Calculations on the (010) facet of C1 Ge2 Si5 (Cm, no. 8) (film thickness 5.5 Å) with DFT-r2SCAN (remark: doubtful: the cells may differ in a second way, such as a distortion that only some of them made, so their differences needn't come from the stated change) yield a surface energy per unit area of 1.12 J/m².
In experiments on Ti (P63/mmc), the mean surface energy is 1.7 J/m². With DFT (LDA), we obtain for the (10-11) surface of α-Ti (P63/mmc) (15.4 Å film) (remark: doubtful: it includes the strain energy of another functional's geometry) a surface energy per unit area of 2.16 J/m².
With r2SCAN+D3(BJ), we obtain for the (010) facet of Ca1 La2 Zn1 (Immm, no. 71) (film thickness 10.8 Å) a surface energy per unit area of 0.79 J/m².
Calculations on the (100) surface of Ti2W2CN (I-4m2) (4.2 Å film) with optPBE-vdW (remark: doubtful: it includes the strain energy of another functional's geometry) yield a surface energy per unit area of 2.11 J/m².